{"formula": "Ir(111) (clean surface)", "case": "surface Ir atom (bonded to 9 Ir, and to Cl of the adsorbate; level with the adsorbate-free surface's top heavy atom; one of 4 alike) beside reacted GaCl3 (split into Cl2Ga (on Ir) and Cl (on Ir)), 0.98 nm⁻² coverage", "xc": "r2SCAN on r2SCAN+rVV10 geometries", "remark": "other products may be lower", "ground-state QTAIM charge of Ir [e]": 0.05, "Bader atomic charge q(Ir) in the core-hole final state, hole charge counted [e]": -0.10, "CLS_max − CLS_min for Ir 4f7/2 over like atoms (initial state) [eV]": 0.14}